HSEsol predicts that NdAgTe2 (P-3m1) has a ΔEf of -1.1 eV per atom. r2SCAN gives B5Li3O9 (P2_12_12_1, #19) a ΔEf of -2.5 eV per atom. rev-vdW-DF2 gives WOsSi (F-43m) a ΔEf of -0.1 eV per atom. r²SCAN+D3 predicts that RbHg5Cl11 (C2/m) has a ΔEf of -1.0 eV per atom. r²SCAN+D4 predicts that Bi5La3O8Te4 (Cm, #8) has a ΔEf of -1.9 eV per atom. r2SCAN gives TlScTe2 (R-3m) a ΔEf of -1.1 eV per atom. PBE predicts that CoLa2NiZn2 (Pmc2_1, #26) has a ΔEf of -0.3 eV per atom. r2SCAN predicts that Mn2Na4O5 (Fddd, #70) has a ΔEf of -1.9 eV per atom.